Simulation summary

formula; symmetry; method; remark; result
Mo₃SnS₈; P-6m2, hexagonal; GFN1-xTB (tight binding); doubtful: it relaxed to a cell whose proportions differ from the given one's by over 8%; volume 17.5 Å³ per atom
NbP; P63/mmc; PBE; -; DOS within ~0.2 eV of E_F 0.722 states/eV per atom